Computed values

Formula  Space group  System  Theory  Result
Mg₃Hg₂Se₅  No. 119  (100) facet, 4.3 Å film  PBEsol  surface energy 0.31 J/m²
YMnAu4  -  (110) film, about 8 Å thick  r2SCAN  work function 4.08 eV
AlGaBi₂O₈  No. 71  -  MACE-MPA-0 (machine-learned potential)  transverse speed of sound in a polycrystal 3.269 km/s; elastic Debye temperature 473.3 K
Pt₃Pd  No. 194  (0001) facet, 7.0 Å film  HSE06  work function 5.90 eV
Hf₈Ni₄AsP₃  No. 8  -  r2SCAN  volume 16.3 Å³ per atom
ZrTeS₄  -  freestanding sheet  PBEsol  electron affinity 4.80 eV
Sr2CN2F2  P-3m1  O substituting for F, 1 in 8  DD-PBE0  calculated widest gap near the Fermi level 4.253 eV; calculated gap between filled and empty levels 2.204 eV; net spin moment of the cell 1 μB; largest spin moment on one atom 0.866 μB
Ta2V4RhNi  Pm  -  AM05  calculated band gap 0.00 eV